First-principles data

| compound | space group | case | theory | result | measured |
|---|---|---|---|---|---|
| AuCrF3 | P4/nmm, No. 129 | - | r2SCAN+U | density 7.34 g/cm³; energy above competing phases 355 meV/atom; states at Fermi level 0.07 per eV per atom | - |
| BaMg2Sb2 | P-3m1, No. 164 | - | the RPA on formation and cohesion (on r2SCAN's orbitals) | formation energy by the RPA -0.97 eV per atom; cohesive energy by the RPA 2.97 eV per atom | - |
| hafnium oxide (HfO2) | Pbcn, No. 60 | non-spin-polarized | r2SCAN | density 9.51 g/cm³; cohesive energy 7.79 eV/atom | HfO2 (monoclinic, P21/c): cohesive energy = 7.6959 eV per atom (0 K); HfO2 (phase not stated): density = 10.2 g/cm³ |
| silica (SiO2) | R-3, No. 148 | - | HSE06 | theoretical band gap 7.6 eV | SiO2 (quartz, P3121): band gap = 9.0 eV (approximate) |